Computed values

Compound, Space group, Theory, Hole eff. mass (directional harmonic avg.) [m_e]
KScTi₂O₆, Amm2, LDA, 1.597